alpha-Al2O3 (R-3c), Nb on Al's site, charge -1, spin 3/2, about C3 symmetry, nucleus: Al with 6 O at 1.84 to 2.01 Å, 3.52 Å from the atom with the most spin, mean of 3 alike / HSE06 (remark: the isotropic part lacks core polarization) / ²⁷Al isotropic hyperfine coupling constant: 7.25 MHz / ²⁷Al anisotropic hyperfine constant b (A∥ = a + 2b): 0.67 MHz
normal spinel magnesium aluminum oxide, Fe at an interstitial site / HSE06 (remark: a lower state may be missing; this method missed its lab check) / most positive stable charge state: 3 e / lowest stable charge state: -1 e
inverse spinel zinc orthostannate (No. 91), substitutional Pd impurity at the Sn site / DD-RSH-CAM (remark: less sure for a partly filled d or f shell; the carriers may be the host's own; a charge may not be stable; the host's gap may be too wide) / double donor level (+2/+1) above E_v: 1.13 eV / double donor level (+2/+1) below E_c: 3.64 eV
amorphous HfO2 surface model (OH coverage = 6.7 nm⁻²), band of the bend of OH bonded to two Hf (mixed with the Hf-O stretch of OH bonded to two Hf; the 5th highest in wavenumber of 5 such; 5 modes per cell) at the reacting site after the step O-H* + O-HfCl3* → (O)2HfCl2* + HCl (earlier: HfCl4 binds at O-H and loses Cl as HCl), 1.2 nm² supercell / r2SCAN+rVV10 (remark: such values missed their lab check in r2SCAN+rVV10; one small patch, and a learned potential made the glass; the product may have lower forms) / harmonic frequency ω of the band's lowest-frequency mode: 526 cm-1 / ν̃_harm of the band's highest-wavenumber component: 625 cm-1 / ω_harm for an E-field along the surface normal: 610 cm-1
amorphous ternary oxide containing gallium and zinc in a mole ratio of 1 to 2, O atom (neighbours Ga at 1.83 Å (which has 4 O), Ga at 1.83 Å (4 O), Ga at 2.08 Å (5 O)), pristine structure from quench run 1, 1 eV line broadening, absolute energy scale set by the measured peak of ZnO / r2SCAN with a full core hole (remark: such values missed their lab check; a learned potential made the glass) / rising-edge energy at 0.25 Mb in the O K-edge absorption spectrum: 532.54 eV / normalized first moment of the O K-edge XAS spectrum over 528–548 eV: 538.73 eV / O K-edge XANES peak energy (peak 1 of 4): 534.8 eV / O K-edge absorption peak energy (2nd of 4 peaks): 538.6 eV / E_peak (O K-edge absorption, peak 3 of 4): 541.8 eV / O K-edge XANES peak energy (peak 4 of 4): 545.7 eV
H2O(ads) → OH(ads) + H(ads) on Al/Cu-terminated η2-CuAl(001) in the b < c < a axis setting / rev-vdW-DF2 (remark: not checked against measurements) / reaction energy with each species adsorbed separately: -0.88 eV
the transition state of the gas-phase reaction MoOCl4 + Si(CH3)(OSiH3)3 → Mo(OSi(OSiH3)3)(CH3)Cl4, singlet path; second reactant: a molecular model of a methyl; surface modeled: a low-k organosilicate / ωB97X-V / imaginary frequency magnitude: 312 cm-1 / bond length d_Mo–Si of the additional bond between the two reacting species: 3.03 Å / Mo-Si MBO (additional reactant–reactant bond): 0.18 / Σq_Hirshfeld (atoms of reactant 1): -0.05 e
indium gallium zinc oxide (No. 160), substitutional Ba impurity at the In site, ordered structure, -1 charge state / HSE06 (remark: its small supercell probably lowers the symmetry) / on-site force constant of Ba along the softest direction: 5.3 eV/Å² / on-site force constant of Ba along the intermediate principal axis: 14.6 eV/Å² / on-site force constant of Ba along the stiffest direction: 14.7 eV/Å²
OSG (SiCOH) with one methyl group per three Si atoms (modeled as Si30C10O55H30), reaction Si-CH3 + HBr → Si-Br + CH4 of one molecule with one Si-CH3 bond, single typical site: bond length 1.83 Å, Si under attack with 3 O and 1 C neighbors, departing C with 3 H and 1 Si neighbors and angles to the bond of 110°, 111° and 111° / r2SCAN on r2SCAN+rVV10 geometries (remark: barely checked against measurements; the glass is a bond-switching model; probably about 0.2 eV too low, to judge by coupled cluster on molecules) / energy of the transition state with respect to the separated reactants (free molecule and glass): 2.03 eV / ΔE‡ relative to the molecule's lowest minimum beside the bond: 1.88 eV
metallic rhodium (No. 225), random substitution of rhodium by fluorine, defect-to-lattice-site ratio 12.0:100 / PBEsol (remark: the lattice partly rebuilt itself on relaxing) / DOS at E_F: 1.2 states/(eV atom)
clean (111) surface of iridium, band of the Ir-H stretch of IrH bonded to 9 Ir (one mode per cell) at the reacting site before the step Et* + H* → C2H6 (earlier: C2H6 dissociates at a bond to H), 1.0 nm² supercell / rev-vdW-DF2 (remark: not checked against measurements) / per-cell infrared absorption intensity for light polarized normal to the surface: 0.6 km/mol
gas-phase protolysis SiH(N(CH3)2)3 + HCOOH → Si(N(CH3)2)3(OCHO) + H2 / transition-state theory with Eckart tunneling on ωB97M-V//ωB97X-D3(BJ) (remark: this method missed its lab check on rates) / log₁₀ reaction probability per collision (100 °C, high-pressure limit): -21.7 / log₁₀ reaction probability per collision (200 °C, high-pressure limit): -18.4 / log₁₀ reaction probability per collision (300 °C, high-pressure limit): -16.3 / log₁₀ reaction probability per collision (400 °C, high-pressure limit): -14.8
amorphous ternary oxide containing indium and zinc in a mole ratio of 1 to 2, O atom (bonded to 1 In and 3 Zn; 2.53 Å from the defect) at interstitial H (charge -1; as H on metal; nearest metals Zn at 1.8 Å, In at 2.0 Å, In at 2.1 Å, Zn at 2.9 Å and Zn at 2.9 Å) / r2SCAN (remark: such values missed their lab check; a learned potential made the glass; usually not the lowest form at this charge; includes a lasting rearrangement of the glass) / nuclear quadrupole coupling constant C_Q of ¹⁷O: -3.02 MHz / η (EFG): 0.85
stibnite antimony(III) sulfide, substitutional Y impurity at the Sb site, 4c Wyckoff site, 5 S neighbors at an average of 2.70 Å, chemical potentials referenced to the elemental phases (Δμ_i = 0) / r2SCAN+rVV10 with HSE06 band edges (remark: a lower state may be missing; not checked against measurements) / defect formation energy at mid-gap: -4.96 eV / favoured charge state with the Fermi energy at the middle of the band gap: 0.00 e
amorphous oxide with a metal composition of In:Ga:Zn = 1:4:1, In atom (bonded to 4 O; 3.24 Å from the defect) at an O vacancy holding two H (charge 0; as two H on metals; the missing O was bonded to 3 Ga; nearest metals Ga at 2.1 Å, Ga at 2.3 Å, Ga at 2.9 Å, Zn at 3.0 Å and Ga at 3.2 Å) / r2SCAN (remark: such values missed their lab check, which had only other elements; a learned potential made the glass; includes a lasting rearrangement of the glass) / quadrupole coupling constant C_Q of ¹¹⁵In: 206 MHz / η (EFG): 0.48
hydroxylated bixbyite Y2O3(111), with 3.1 bridging OH per nm², reaction O-H* + InMe3 → O-InMe2* + CH4 (first ligand exchange), 1.94 nm² cell / RPBE//r2SCAN+rVV10 (remark: not checked against measurements) / adsorption energy of the reactant before it reacts (negative values mean binding): -0.41 eV / energy of reaction between isolated reactants and isolated products: -0.86 eV / ΔE_rxn from the separated reactants to the adsorbed products, prior to desorption: -0.77 eV / product desorption energy: -0.08 eV
amorphous oxide with a metal composition of In:Ga:Zn = 2:1:3, O atom (bonded to 2 In and 1 Ga; 2.83 Å from the defect) at an O vacancy with two H 3.6 and 3.9 Å away (charge +2; as one H on metal and a hydroxyl; the missing O was bonded to 1 In and 3 Zn; the metals nearest to the vacant site are Zn at 1.7 Å, Zn at 2.2 Å, Zn at 2.2 Å, In at 2.5 Å and Zn at 3.0 Å) / r2SCAN (remark: not checked against measurements; a learned potential made the glass; without the cell's charged background, about 0.2 eV higher per unit of positive charge; with the core hole its sign may differ) / O 1s binding energy shift in the initial-state approximation, relative to the O mean in the pristine film: 0.19 eV / O 1s binding energy shift without final-state effects, relative to the same atom in the absence of the defect: 0.13 eV
MgZnSe2 (No. 115), W at an interstitial site, ordered phase of the alloy, optimal growth conditions for incorporation, W chemical potential 0 eV relative to its elemental reference / r2SCAN+rVV10 with HSE06 band edges (remark: a lower state may be missing; an unsure finite-size correction; not checked against measurements) / formation energy (charge +4, Fermi level at VBM): 1.66 eV / formation energy (charge +3, Fermi level at VBM): 1.25 eV
the reaction CH3CH(CH3)OH* → CH3CH(CH2)OH* + H* on Mo(110) precovered with 5.3 I per nm², 1.12 nm² cell / r2SCAN+rVV10//rev-vdW-DF2 (remark: the same calculation in rev-vdW-DF2 missed its lab check on clean surfaces' barriers; the barrier may be too high, as the path starts above the reactants' lowest state) / E_a from the adsorbed reactant: 1.20 eV / E_TS relative to the gas-phase reactant: 0.30 eV / coverage-induced shift of the transition-state energy from its clean-surface value, both relative to the gas phase: 0.80 eV
rutile stannic oxide, substitutional Pt impurity at the Sn site, charge +1, spin 1/2, about D2h symmetry, nucleus: Sn with 6 O at 2.06 to 2.07 Å, 5.87 Å from the atom with the most spin, mean of 4 alike / PBEsol on HSE06 geometries / spin density integrated over the atom's Voronoi cell: 0.000 electrons
formation of CH3COOH and Ge(GeH3)2(OGeH3)2 from CH3C(O)OOH and Ge(GeH3)3(OGeH3) in aqueous solution, solutes in molecular (undissociated) form, 1 M in pure water, implicit solvation only / r2SCAN-D4/SMD//B3LYP-D4 (remark: checked against only a few measurements) / ΔG at 25 °C: -352.9 kJ/mol
Fe-doped zinc-blende AlN (16.7% of cations replaced), no applied stress, one SQS realization with cell contents Al40Fe8N48 / LDA (remark: not checked against measurements; an electronic state is unsure) / a-axis lattice constant: 4.351 Å
amorphous In-Ga oxide (In:Ga = 1:2), O atom (bonded to 1 In and 2 Ga at 1.88 to 2.15 Å), defect-free, quenched sample 3 / LAK on r2SCAN geometries (remark: such values missed their lab check; a learned potential made the glass; the sign means little, as η is near 1) / nuclear quadrupole coupling constant C_Q of ¹⁷O: -4.76 MHz
4H-SiC(0001) slab with one OH adsorbed on every first-layer Si atom, band of the antisymmetric deformation of CH3 bonded to N (mixed with the umbrella of CH3 bonded to N; 12 modes per cell) at the reacting site after the step O-H* + Hf(NMe2)4 → O-Hf(NMe2)3* + HNMe2, 1.0 nm² supercell / r2SCAN+rVV10 (remark: not checked against measurements; an idealized termination; the product may have lower forms) / per-cell infrared absorption intensity for light polarized normal to the surface: 16 km/mol